First-principles data

When Sc2Rh6B (space group Fm-3m) is calculated with r2SCAN meta-GGA, the crystal density is 9.44 g/cm^3, the E_compound − E_competing phases is -76 meV atom⁻¹, the atomisation energy per atom is 6.00 eV/atom and the DOS(EF) is 0.59 per eV per atom.
We ran r2SCAN meta-GGA on MgP2 (space group Pna21) and found that its crystal density is 2.07 g/cm^3, its E_compound − E_competing phases is 63 meV atom⁻¹ and its atomisation energy per atom is 3.31 eV/atom.
When Li2GeSe3 (space group Amm2) is calculated with r2SCAN+rVV10, the crystal density is 4.14 g/cm^3, the E_compound − E_competing phases is -7 meV atom⁻¹ and the atomisation energy per atom is 3.46 eV/atom.
When Hf3O2S4 (space group Pnnm) is calculated with r2SCAN+rVV10, the crystal density is 7.24 g/cm^3, the E_compound − E_competing phases is 91 meV atom⁻¹ and the atomisation energy per atom is 6.64 eV/atom.
We ran r2SCAN meta-GGA on VMo3N4 (space group P63mc) and found that its crystal density is 8.36 g/cm^3, its E_compound − E_competing phases is 69 meV atom⁻¹, its atomisation energy per atom is 5.77 eV/atom and its DOS(EF) is 0.43 per eV per atom.
In the lab, CuO (C2/c) shows a density of 6.5 g/cm³ (298 K). We ran r2SCAN+U on cupric oxide (CuO) (space group Pbam) and found that its crystal density is 6.27 g/cm^3 and its E_compound − E_competing phases is 20 meV atom⁻¹.
When InS (Pnnm) is measured, the density is 5.18 g/cm³. We ran r2SCAN+rVV10 on indium monosulfide (InS) (space group Cmce) and found that its crystal density is 5.41 g/cm^3, its E_compound − E_competing phases is 13 meV atom⁻¹ and its atomisation energy per atom is 3.54 eV/atom.
We ran r2SCAN meta-GGA on SrGe2As2 (space group R-3m) and found that its crystal density is 5.28 g/cm^3, its E_compound − E_competing phases is 129 meV atom⁻¹ and its atomisation energy per atom is 3.52 eV/atom.
When LiBa3CeMgCd4As7 (space group R3m) is calculated with r2SCAN meta-GGA, the crystal density is 5.62 g/cm^3, the E_compound − E_competing phases is 16 meV atom⁻¹ and the atomisation energy per atom is 3.21 eV/atom.
We ran r2SCAN meta-GGA on TiSnO3 (space group R3m) and found that its crystal density is 5.64 g/cm^3, its E_compound − E_competing phases is 113 meV atom⁻¹ and its atomisation energy per atom is 5.74 eV/atom.
We ran r2SCAN meta-GGA on Ca2OBr2 (space group Ibam) and found that its crystal density is 3.56 g/cm^3, its E_compound − E_competing phases is 23 meV atom⁻¹ and its atomisation energy per atom is 4.59 eV/atom.
When Sr7Mn4O15 (space group P21/c) is calculated with r2SCAN+U, the crystal density is 5.23 g/cm^3 and the E_compound − E_competing phases is -6 meV atom⁻¹.
We ran r2SCAN meta-GGA on Al6WO12 (space group R-3) and found that its crystal density is 4.14 g/cm^3, its E_compound − E_competing phases is 292 meV atom⁻¹ and its atomisation energy per atom is 6.16 eV/atom.
We ran r2SCAN meta-GGA on Fe2BiO (space group I41/amd) and found that its crystal density is 7.88 g/cm^3, its E_compound − E_competing phases is 403 meV atom⁻¹, its atomisation energy per atom is 3.93 eV/atom and its DOS(EF) is 0.45 per eV per atom.
When Ca3Mg6Ge2Si3 (space group P63/m) is calculated with r2SCAN meta-GGA, the crystal density is 2.69 g/cm^3, the E_compound − E_competing phases is 50 meV atom⁻¹ and the atomisation energy per atom is 3.14 eV/atom.
When NiSn(BO3)2 (space group R-3) is calculated with r2SCAN+U, the crystal density is 5.17 g/cm^3 and the E_compound − E_competing phases is -30 meV atom⁻¹.
When Fe2VAl (space group I-4m2) is calculated with r2SCAN meta-GGA, the crystal density is 6.11 g/cm^3, the E_compound − E_competing phases is 131 meV atom⁻¹, the atomisation energy per atom is 4.53 eV/atom and the DOS(EF) is 0.68 per eV per atom.
We ran r2SCAN meta-GGA on Hf2AlN MAX phase (space group P63/mmc) and found that its crystal density is 10.59 g/cm^3, its E_compound − E_competing phases is 34 meV atom⁻¹, its atomisation energy per atom is 6.50 eV/atom and its DOS(EF) is 0.32 per eV per atom.
Experiment gives MgGeN2 (Pna21) a density of 4.41 g/cm³ (X-ray density, X-ray powder diffraction). We ran r2SCAN+rVV10 on magnesium germanium nitride (MgGeN2) (space group Pca21) and found that its crystal density is 4.45 g/cm^3, its E_compound − E_competing phases is 15 meV atom⁻¹ and its atomisation energy per atom is 4.64 eV/atom.
We ran r2SCAN meta-GGA on HfZrCo2Sb2 (space group P-4m2) and found that its crystal density is 9.48 g/cm^3, its E_compound − E_competing phases is 0 meV atom⁻¹ and its atomisation energy per atom is 5.16 eV/atom.
When ReOs6Ir (space group Pmm2) is calculated with r2SCAN meta-GGA, the crystal density is 22.39 g/cm^3, the E_compound − E_competing phases is 19 meV atom⁻¹, the atomisation energy per atom is 7.98 eV/atom and the DOS(EF) is 0.52 per eV per atom.
When FeBeSi (Γ) is measured, the density is 5.13 g/cm³. We ran r2SCAN meta-GGA on FeBeSi (space group Fdd2) and found that its crystal density is 5.38 g/cm^3 and its E_compound − E_competing phases is -12 meV atom⁻¹.
We ran r2SCAN meta-GGA on MgZn7Pd2O10 (space group P-4m2) and found that its crystal density is 5.93 g/cm^3, its E_compound − E_competing phases is 43 meV atom⁻¹ and its atomisation energy per atom is 3.95 eV/atom.
When ZnBe2O3 (space group Cmc21) is calculated with r2SCAN meta-GGA, the crystal density is 4.44 g/cm^3 and the atomisation energy per atom is 5.44 eV/atom.